Computed values

Si2N2O, recoiling O atom, sinoite structure, axes c < b < a, bonded to 2 Si, 200-atom cell at 0 K, kicked about 3° off [010], 74° from pointing at a bonded neighbour, on a line that passes 1.6 Å from the Si atom 0.4 Å ahead, one trajectory after a recoil of 18.8 eV; r2SCAN molecular dynamics; number of vacant N sites left 0.00; number of vacant O sites left 1; number of vacant Si sites left 0.00; number of atoms left out of place (interstitial, shifted or on another element's site) 2; number of atoms that took a like atom's site 0.00; final distance of the struck atom from its site 5.3 Å